First-principles data

Crystal; Symmetry; Functional; Frequency of the lowest Γ-point optical mode (negative values denote imaginary frequencies) [cm-1]
monoclinic Cu2CdGeSTe3; Cm, #8; PET-MAD-S 1.6 (machine-learned potential); 47.59
VTa2NbC4; R3m; PET-MAD-S 1.6 (machine-learned potential); 80.62
AgCu; P4/mmm; EAM (force field); 43.95
hexagonal MoNiCu; P-6m2, #187; DFT-PBEsol; 111.4
trigonal AuSnAs; P3m1, #156; DFT-PBEsol; 96.67
WTiSiGe3; C2; PET-MAD-S 1.6 (machine-learned potential); 108.2
rhombohedral Rb3K2AgSb2; R-3m, #166; MACE-MPA-0 (machine-learned potential); 36.22
orthorhombic Nb11Mo; Cmmm, #65; PET-OMAD-S (machine-learned potential); 107.1
tetragonal Ti5CuAl4; P4/mmm, #123; DFT-PBEsol; 82.42
tetragonal AgCu2Al2; P4/mbm, #127; EAM (force field); 34.63
tetragonal CaRu2GeAs; I4mm, #107; DFT-PBEsol; 140.1
Rh2PdSi2; P4/mbm; SevenNet-0 (machine-learned potential); 44.65
tetragonal W5As4; I4/m, #87; DFT-PBEsol; 96.98
cubic NaBa2RuO6; Fm-3m, #225; SevenNet-l3i5 (machine-learned potential); -40.70
tetragonal LaIrAuGa2; P4/nmm, #129; MACE-MPA-0 (machine-learned potential); 35.91
orthorhombic Pd4Ge; Cmmm, #65; PET-MAD-S 1.6 (machine-learned potential); 94.24
MgMnCu2S4; I-42m; PET-OMat-S (machine-learned potential); 72.69
monoclinic HfTaNiSi2; C2/m, #12; PET-OMat-S (machine-learned potential); 95.59
monoclinic InGa3AlSb5; Cm, #8; DFT-PBEsol; 38.90
trigonal Pd2AgSn2; P-3m1, #164; DFT-PBEsol; 82.60
tetragonal Hf4ZrC5; I4/mmm, #139; PET-OMat-S (machine-learned potential); 86.50
monoclinic CuInSTe; Cc, #9; DFT-PBEsol; 57.54
tetragonal CaNi2Ga2; P4/nmm, #129; PET-OMat-S (machine-learned potential); 66.21
cubic LiZrRhPb; F-43m, #216; DFT-PBEsol; 148.2